Calculated properties

substitutional Ru_Cu at the coincidence boundary between θ-CuAl2 (001) with Al termination and TiN (001), preferred site, area per solute 0.72 nm², surface cell ratio 1:4, relative rotation 0°, residual TiN strain 0.3% / 0.3% / r2SCAN (remark: an idealized interface, with no sites tried inside the TiN) / shortest Ru-Al distance from the solute: 2.44 Å / shortest Ru-Cu distance from the solute: 2.59 Å / shortest Ru-Ti distance from the solute: 3.28 Å / Bader charge of the Ru solute: -4.57 e / Voronoi volume of the Ru solute: 12.8 Å³